Simulation summary

PBEsol run on Au₈In₂SnPbSb₄ (space group Cmmm, #65) finished: enthalpy of formation = -0.08 eV/atom